formula	space group	functional	result
As1 P2 Ru3 Ti3	P6̄2c, hexagonal	r2SCAN+rVV10	net spin moment 0.0 Bohr magnetons per atom
Al1 Hf1 Mg3 N8 Ti3	R3̄m, rhombohedral	PBEsol	shear modulus 167 GPa; Young's modulus E 403 GPa